First-principles data

Calculations on H at an interstitial site in amorphous In-Ga-Zn oxide (In:Ga:Zn = 5:1:6 at. ratio) (number of atoms: 162, sample index: 2, Fermi level: CBM, reference: ½H2) with DFT (r2SCAN) (remark: a learned potential made the glass; not checked against measurements) yield a minimum formation energy among the sites for charge +1 of -1.37 eV and a formation energy E_f at the most favorable site for charge -1, with the -1 state restricted to the hydride of 0.62 eV.
With r2SCAN+rVV10//rev-vdW-DF2, we obtain for a (001) slab of titanium trialuminide (space group I4/mmm, No. 139) (outer planes as cut: AlTi/Al2/AlTi/Al2 at depths of 0.0/2.2/4.3/6.5 Å, axes: 3.8 × 3.8 × 8.6 Å) (remark: not checked against measurements) an E_surf (at mid-range chemical potentials) of 2.54 J/m2.
With r2SCAN-D4//ωB97X-D3(BJ), we obtain for gaseous TiH(NHMe)3 (name: hydridotris(methylamido)titanium) (remark: not checked against measurements) a vertical IP of 8.02 eV, an adiabatic IE with rearrangement upon ionization of 6.44 eV, an adiabatic EA of 0.09 eV and a vertical detachment energy of the anion of 0.59 eV.
With ωB97M-V//PBE0-D3(BJ), we obtain for the gas-phase reaction SnH3(NEt2) → SnH3(NHEt) + C2H4 (remark: not checked against measurements) an enthalpy of reaction at 298 K of 74.6 kJ mol⁻¹, a reaction Gibbs free energy at 298 K and 1 bar of 25 kJ mol⁻¹, a reaction Gibbs free energy at 500 K and 1 bar of -9 kJ mol⁻¹ and a reaction Gibbs free energy at 700 K and 1 bar of -43 kJ mol⁻¹.
With rev-vdW-DF2, we obtain for SiIOH on Si-terminated Mo3Si(110) a net atoms-in-molecules (AIM) charge of the adsorbate of -0.15 e, a ΔΦ upon adsorption (1 adsorbate per 1.35 nm²) of -0.18 eV and an ω_max of the adsorbate (harmonic) of 3707 cm^-1.
With PBEsol ΔSCF on r2SCAN+rVV10 geometries, we obtain for a Hf atom (in C6H16HfN2; bonded to 2 N, and to 3 O of the surface) of the adsorbed product of the step O-H* + O-Hf(NEtMe)3* → (O)2Hf(NEtMe)2* + HNEtMe (earlier: Hf(NEtMe)4 binds at O-H and loses NEtMe as HNEtMe) on (001)-oriented monoclinic HfO2 after surface hydroxylation (7.6 × 10¹⁴ OH/cm² in bridging sites) (at a coverage of 0.95/nm²) (remark: its lab check passed, but had no case like this; the product may have lower forms; less sure for a transition metal in a compound) a Hf 4f7/2 core-level shift with respect to the substrate line of -0.48 eV.
With DFT (r2SCAN), we obtain for an O atom (bonded to 1 In, 1 Ga and 2 Zn; 2.49 Å from the defect) at interstitial H (charge -1; as H on metal; nearest metals Zn at 1.7 Å, In at 2.0 Å, Ga at 2.4 Å, Zn at 3.0 Å and Ga at 3.1 Å) in amorphous InGaZnO4 (cooled at 3 K/ps) (remark: not checked against measurements; a learned potential made the glass; usually not the lowest form at this charge; without the cell's charged background, about 0.2 eV higher per unit of positive charge; with the core hole its sign may differ) an O 1s binding energy shift in the initial-state approximation, relative to the O mean in the pristine film of 0.77 eV and an O 1s binding energy shift in the initial-state approximation, relative to the same atom without the defect of -0.30 eV.
With r2SCAN+rVV10, we obtain for the band of the skeletal bend at CH bonded to two C and Hf (mixed with the bend of CH bonded to two C and Hf; skeletal bend at Hf bonded to five C, N and two O; 2 modes per cell) at the reacting site after the step O-H* + O-Hf(C5H5)(NMe2)2* → (O)2Hf(C5H5)(NMe2)* + HNMe2 (earlier: HfCp(NMe2)3 binds at O-H and loses NMe2 as HNMe2) on amorphous SiO2 with a surface OH density of 4.1 nm⁻² (1.5 nm² surface cell) (remark: such values missed their lab check in r2SCAN+rVV10; one small patch, and a learned potential made the glass; the product may have lower forms) a harmonic frequency ω of the band's lowest-frequency mode of 859 cm^-1 and an ω_harm (highest mode of the band) of 864 cm^-1.
With ωB97M-V/SMD//B3LYP-D4, we obtain for the first transition state in the aqueous cleavage of the Ge-H bond of Ge(SiH3)F2-H (a cluster model of SiGe) by water (3 further explicit waters, in pure water, associative path; at this point: Ge-O forms and H transfer) a Ge–H(leaving group) Wiberg bond index of 0.88, an IAO atomic charge at the Ge centre of 1.11 e, a partial charge on the leaving hydrogen from intrinsic atomic orbital analysis of -0.13 e and a Wiberg bond order (WBO) of the forming germanium–oxygen bond of 0.30.
Calculations on the gas-phase reaction SeH(NHMe) → SeH + NHMe with a collision-limit estimate on ωB97M-V//PBE0-D3(BJ) (remark: not checked against measurements) yield a maximum possible log10 k∞ at 200 °C, k∞ in s⁻¹ of -5.9, a maximum possible log10 k∞ at 300 °C, k∞ in s⁻¹ of -1.8 and a maximum possible log10 k∞ at 400 °C, k∞ in s⁻¹ of 1.1.
Calculations on the reaction W(C6H6)(g) → W(g) + C6H6(g) with r2SCAN-D4//ωB97X-D3(BJ) (remark: not checked against measurements; a ground state's spin is unsure) yield a bond strength (BDE, 0 K) of 1.78 eV.
With optB88-vdW//rev-vdW-DF2, we obtain for formation of cyclo[CCHCH2CHCHCHCHCH]* and H* from cyclo[CH2CHCHCHCHCHCHCH]* on the Cu(111) facet (remark: not checked against measurements) a ΔE_rxn (species adsorbed separately) of 0.90 eV.
With CCSD(T)//ωB97X-D3(BJ), we obtain for the gas-phase dissociation Ta(NtBu)H → TaH + NtBu (remark: not checked against measurements; a ground state's spin is unsure; lacks the spin-orbit correction) a bond strength (BDE, 0 K) of 6.28 eV.
Calculations on an ordered monolayer of the alcohol C4H10O (R-OH → RO* + ½ H2, R = butyl) on pristine Co(0001) (surface density 3.81 molecules per nm², 1 in each cell) with r2SCAN+rVV10 on rev-vdW-DF2 geometries (remark: this kind of calculation missed its lab check; such changes were mostly too negative) yield a ΔΦ of -1.86 eV.
With PBEsol ΔSCF on HSE06 geometries, we obtain for an O atom (bonded to 2 Al at 1.72 to 1.74 Å with an angle of 149°; 1.6 Å from the defect's centre; 5.1 Å into the amorphous Al2O3 from the interface) at an O vacancy (charge +2; 4.5 Å into the amorphous Al2O3 from the interface) in a stack of Al2O3 on the cation-terminated In0.5Ga0.5As(001) surface (remark: atoms' shifts narrowly missed their lab check; one small model of the interface; the alloy is an ordered stand-in) an O 1s BE shift vs. the same atom without the defect of 0.59 eV, an initial-state O 1s binding energy shift relative to the same atom in the defect-free structure of 0.65 eV and an O 1s ΔBE, final-state part (with defect minus without, same atom) of -0.06 eV.
Calculations on the rupture of the Si–N linkage upon H2F3⁻ attack on Si(NHSiH3)3–NH2 (a molecular model of silicon nitride) in aqueous media (plus 3 explicit H2O, etchant conc. 1 M, proceeding associatively) with ωB97M-V/C-PCM//B3LYP-D4 (remark: this method missed its lab check; the change with temperature is unreliable; ωB97M-V's Si-N barriers are far below those from measured etch rates) yield a log10 k (Eyring, per bond, k in s⁻¹, 80 °C, 1 M etchant) of 5.8.